Er2OS2(10-2) in No. 14
functional: HSE06, as a correction to r2SCAN
remark: 4f levels left out
depth of the HSE06 conduction band minimum below the vacuum level: 2.56 eV
HSE06 ionization potential of the most stable surface: 6.20 eV